Calculated properties

amorphous-phase SiO2, one Cl2 molecule, at rest in the lowest-energy site of one cell, centered 3.34 Å from the nearest atom of the pristine glass, shortest contact Cl–O 2.79 Å by r2SCAN+rVV10 (remark: a learned potential made the glass) -> Bader charge of the molecule -0.01 e, bond length in the molecule 1.990 Å, largest displacement of an atom of the glass 0.02 Å, strain energy of the glass 0.01 eV